Simulation summary

Q: What does rev-vdW-DF2 give for ring fragment cyclo[CH2CH2CH2CH2CH] adsorbed on the Si-terminated TaSi2(10-12) facet?
A: The shortest bond from adsorbate C to surface Si is 1.94 Å, the shortest bond from adsorbate C to surface Ta is 2.71 Å, the shortest bond from adsorbate H to surface Ta is 2.09 Å, the C-H bond length within the adsorbate is 1.15 Å and the longest C-C bond length within the adsorbate is 1.57 Å.

Task: estimate the rev-vdW-DF2 result for Cp adsorbed on Si-terminated CoSi2(111) precovered with 2.0 Co(Cp) per nm² (lateral cell area: 1.49 nm²).
Answer: shortest bond from adsorbate C to surface Si 2.00 Å and longest C-C bond length within the adsorbate 1.48 Å

Task: estimate the rev-vdW-DF2 result for a CHCHCCH surface species on NiSi(010) with Ni and Si in the outermost layer (axis lengths b < a < c).
Answer: shortest bond from adsorbate C to surface Si 1.87 Å, shortest bond from adsorbate C to surface Ni 2.21 Å, C-H bond length within the adsorbate 1.10 Å and longest C-C bond length within the adsorbate 1.46 Å

Q: What does rev-vdW-DF2 give for CH2CHCHCCH2 adsorbate on PtSi(011) with Si termination, indexed with axes b < a < c?
A: The shortest bond from adsorbate C to surface Si is 1.89 Å and the longest C-C bond length within the adsorbate is 1.49 Å.

Task: estimate the rev-vdW-DF2 result for CH3CH2CH adsorbed on Si-terminated hexagonal MoSi2(10-11).
Answer: shortest bond from adsorbate C to surface Si 1.91 Å, C-H bond length within the adsorbate 1.10 Å and C-C bond length within the adsorbate 1.53 Å

Q: What does rev-vdW-DF2 give for adsorbed CH3CHCH on Si-terminated NiSi2(111)?
A: The shortest bond from adsorbate C to surface Si is 1.86 Å, the C-H bond length within the adsorbate is 1.10 Å and the longest C-C bond length within the adsorbate is 1.49 Å.

Q: What does rev-vdW-DF2 give for CH3CH2CH2CH adsorbed on the silicon-terminated (021) face of the C49 polymorph of TiSi2 (a axis shortest, b axis longest)?
A: The shortest bond from adsorbate C to surface Si is 1.85 Å, the shortest bond from adsorbate C to surface Ti is 2.23 Å and the longest C-C bond length within the adsorbate is 1.54 Å.

Q: What does rev-vdW-DF2 give for CHCC adsorbate on IrSi(011) with Si termination, indexed with axes b < a < c?
A: The shortest bond from adsorbate C to surface Si is 1.86 Å, the shortest bond from adsorbate C to surface Ir is 2.19 Å, the longest C-C bond length within the adsorbate is 1.42 Å and the C-H bond length within the adsorbate is 1.10 Å.

Task: estimate the rev-vdW-DF2 result for CH3CHCH2 adsorbed on (100)-oriented CoSi with Co/Si termination after predeposition of 15.4 Si atoms/nm² (lateral cell area: 1.17 nm²) (remark: the surface itself rearranges).
Answer: shortest bond from adsorbate C to surface Si 1.91 Å, longest C-H bond length within the adsorbate 1.11 Å and longest C-C bond length within the adsorbate 1.54 Å

Task: estimate the rev-vdW-DF2 result for CH2 on Si-terminated RhSi(011) (MnP prototype, axes b < a < c).
Answer: shortest bond from adsorbate C to surface Si 1.83 Å, shortest bond from adsorbate C to surface Rh 2.26 Å and longest C-H bond length within the adsorbate 1.10 Å

Q: What does rev-vdW-DF2 give for cyclo[CCHCHCHCH] adsorbed on Ru/Si-terminated CsCl-type RuSi(110)?
A: The shortest bond from adsorbate C to surface Si is 1.86 Å, the shortest bond from adsorbate C to surface Ru is 2.26 Å, the longest C-C bond length within the adsorbate is 1.46 Å and the C-H bond length within the adsorbate is 1.09 Å.

Task: estimate the rev-vdW-DF2 result for C2H2 adsorbed on the Si-terminated HfSi(210) surface (b < c < a).
Answer: shortest bond from adsorbate C to surface Si 1.94 Å, shortest bond from adsorbate C to surface Hf 2.32 Å, C-H bond length within the adsorbate 1.10 Å and C-C bond length within the adsorbate 1.45 Å

Q: What does rev-vdW-DF2 give for adsorbed CH3CH2CH2C on Si-terminated NbSi2(10-12)?
A: The shortest bond from adsorbate C to surface Si is 1.84 Å, the shortest bond from adsorbate C to surface Nb is 2.31 Å and the longest C-C bond length within the adsorbate is 1.53 Å.